Computed values

| Formula | Space group | Case | Method | Result |
|---|---|---|---|---|
| ZrTi3Se8 | R-3m | - | r2SCAN+rVV10 | density of states within about 0.4 eV of the Fermi level 0.227 states/eV per atom |
| ZrIn3 | I4/mmm | neutral indium vacancy (site 1 of 2), 36-atom supercell, In-rich conditions | PBEsol | formation energy 1.89 eV |